DFT results

According to RPBE, a (101) slab of In3Rh in P4_2/mnm has a γ_surf of 0.65 J m-2.
At the r2SCAN+rVV10 level, Cs3Pd2Hg7 in I4/mmm shows a compression modulus of 25 GPa.